hexagonal Sb2Te [P-3m1, No. 164], dilute solid solution of germanium by r2SCAN+rVV10 (remark: it replaces Sb) => solution energy at the solubility limit -0.11 eV, volume change -10.1 Å³ per solute atom
famatinite-type Cu3AsSe4, dilute solid solution of aluminum by DFT-r2SCAN (remark: it replaces As) => solution energy at the solubility limit -0.18 eV, volume change -5.8 Å³ per solute atom
Sb4Te3 [R-3m], dilute Sn solute by r2SCAN+rVV10 (remark: it replaces Sb) => solution energy at the solubility limit -0.12 eV, volume change -6.4 Å³ per solute atom
L12 Mn3Ir [Pm-3m], dilute Cu solute by DFT-r2SCAN (remark: it replaces Ir) => solution energy at the solubility limit 0.09 eV, volume change -0.3 Å³ per solute atom
Nb6Zn7 [R-3m, No. 166], dilute solid solution of iron by DFT-r2SCAN (remark: it replaces Zn) => solution energy at the solubility limit 0.40 eV, volume change -0.9 Å³ per solute atom, impurity moment μ_imp 3.0 μ_B
Cu7Ag [Fm-3m, No. 225], dilute solid solution of zinc by DFT-r2SCAN (remark: it replaces Ag) => solution energy at the solubility limit -0.53 eV, volume change -4.6 Å³ per solute atom
D022 TiAl3 [I4/mmm], dilute Cu solute by DFT-r2SCAN (remark: it replaces Ti) => solution energy at the solubility limit 0.88 eV, volume change -2.8 Å³ per solute atom
B2 PdIn, dilute solid solution of platinum by DFT-r2SCAN (remark: it replaces Pd) => solution energy at the solubility limit 0.31 eV, volume change 0.7 Å³ per solute atom
anti-CdI2-type tantalum hemicarbide, dilute solid solution of ruthenium by DFT-r2SCAN (remark: it replaces Ta) => solution energy at the solubility limit 1.39 eV, volume change -3.8 Å³ per solute atom
FeNi3 [I4/mmm, No. 139], dilute solid solution of manganese by DFT-r2SCAN (remark: it replaces Fe) => solution energy at the solubility limit 0.77 eV, volume change 1.4 Å³ per solute atom, impurity moment μ_imp 3.5 μ_B
MnPt (platinum manganese) [P4/mmm, No. 123], dilute solid solution of germanium by DFT-r2SCAN (remark: it replaces Mn) => solution energy at the solubility limit 1.00 eV, volume change 2.2 Å³ per solute atom
epsilon-iron monosilicide [P2_13, No. 198], dilute solid solution of gallium by DFT-r2SCAN (remark: it replaces Si) => solution energy at the solubility limit 0.58 eV, volume change 4.2 Å³ per solute atom
Zr3AlN [Cmcm, No. 63], dilute solid solution of silicon by DFT-r2SCAN (remark: it replaces Al) => solution energy at the solubility limit 0.15 eV, volume change -4.2 Å³ per solute atom
ScZrN2 [P4/mmm, No. 123], dilute solid solution of rhodium by DFT-r2SCAN (remark: it replaces Sc) => solution energy at the solubility limit 2.15 eV, volume change 0.3 Å³ per solute atom, impurity moment μ_imp 1.4 μ_B
D019 Mn3Ga [P6_3/mmc, No. 194], dilute solid solution of copper by DFT-r2SCAN (remark: it replaces Ga) => solution energy at the solubility limit 0.29 eV, volume change -1.4 Å³ per solute atom
epsilon-tungsten semicarbide, dilute titanium-for-tungsten substitution (Ti_{W}) by DFT-r2SCAN => solution energy at the solubility limit -0.27 eV, volume change -0.3 Å³ per solute atom
full-Heusler Co2MnSi, dilute solid solution of silver by DFT-r2SCAN (remark: it replaces Co) => solution energy at the solubility limit 1.79 eV, volume change 10.9 Å³ per solute atom, impurity moment μ_imp 0.1 μ_B
Co3Ru [P-6m2, No. 187], dilute solid solution of aluminum by DFT-r2SCAN (remark: it replaces Ru) => solution energy at the solubility limit 0.12 eV, volume change -0.3 Å³ per solute atom
Ta2Ni21B6 [Fm-3m], dilute O solute on B's site by DFT-r2SCAN => solution energy at the solubility limit 3.94 eV, volume change 2.2 Å³ per solute atom
Fe5Al8 [I-43m], dilute Mn solute by DFT-r2SCAN (remark: it replaces Fe) => solution energy at the solubility limit -0.11 eV, volume change 2.1 Å³ per solute atom, impurity moment μ_imp 3.0 μ_B
Ni20Ga3B6 [Fm-3m, No. 225], dilute solid solution of hafnium by DFT-r2SCAN (remark: it replaces Ga) => solution energy at the solubility limit 0.01 eV, volume change 4.6 Å³ per solute atom
Fe2AlB2 MAB phase, dilute solid solution of manganese by DFT-r2SCAN (remark: it replaces Fe) => solution energy at the solubility limit 0.09 eV, volume change -0.2 Å³ per solute atom, impurity moment μ_imp 1.5 μ_B
Ni3Sn4 [C2/m, No. 12], dilute solid solution of titanium by DFT-r2SCAN (remark: it replaces Sn) => solution energy at the solubility limit 1.21 eV, volume change -5.0 Å³ per solute atom
Cr3Si-type triniobium aluminide, dilute solid solution of manganese by DFT-r2SCAN (remark: it replaces Al) => solution energy at the solubility limit -0.37 eV, volume change -1.7 Å³ per solute atom, impurity moment μ_imp 3.1 μ_B
Nb4CuSi [P4/mcc, No. 124], dilute solid solution of gallium by DFT-r2SCAN (remark: it replaces Cu) => solution energy at the solubility limit -0.10 eV, volume change 3.0 Å³ per solute atom
Co2TaTe2 [Pnma, No. 62], dilute solid solution of copper by r2SCAN+rVV10 (remark: it replaces Co) => solution energy at the solubility limit 0.39 eV, volume change 2.2 Å³ per solute atom
Cu2GeS3 (copper germanium sulfide) [Imm2, No. 44], dilute solid solution of scandium by DFT-r2SCAN (remark: it replaces Ge) => solution energy at the solubility limit 0.92 eV, volume change 7.0 Å³ per solute atom
L10 NiPt [P4/mmm], dilute S solute by DFT-r2SCAN (remark: it replaces Pt) => solution energy at the solubility limit 2.06 eV, volume change 0.5 Å³ per solute atom, impurity moment μ_imp 0.1 μ_B
EuZrSe3 [Pnma], dilute Si solute by DFT-r2SCAN (remark: it replaces Zr) => solution energy at the solubility limit 1.26 eV, volume change -6.4 Å³ per solute atom
CaGaN [P4/nmm, No. 129], dilute solid solution of copper by DFT-r2SCAN (remark: it replaces Ga) => solution energy at the solubility limit 0.81 eV, volume change -2.4 Å³ per solute atom